First-principles data

Task: estimate the r2SCAN result for substitutional Cd on the Al site at a mixed-type threading dislocation with b = a + c in aluminum nitride in P63mc (1/3⟨11-23⟩(1-100) slip system, dislocation line along [0001], lowest-energy core configuration found, 1 defect per 10.0 Å of dislocation length).
Answer: shortest interatomic distance from Cd in the bulk crystal (charge state -1) 2.17 Å and Löwdin partial charge of Cd in the bulk for the -1 charge state 1.56 e